r²SCAN+rVV10 gives Ba2Hg6ScCr3Os4O24 (No. 148) a stabilisation energy of non-collinear magnetic order with respect to the lowest-energy collinear order of 5.9 meV per magnetic atom, an energy gain of noncollinear order at fixed geometry of 7.8 meV per magnetic atom, an energy gain of noncoplanar order over the lowest coplanar or collinear state of 2.3 meV per magnetic atom, an energy gain of the lowest magnetic state found (collinear or noncollinear) over the trial's own order of 5.9 meV per magnetic atom, an angle between moments on the nearest non-collinearly aligned neighbours of 152 degrees and a net magnetic moment per magnetic atom with unconstrained spin directions of 0.53 Bohr magnetons. r2SCAN predicts that Zr3Mo2Co2Si2 (P21/m) (remark: the magnetic order is undecided) has a magnetic moment of 0.25 Bohr magnetons per atom.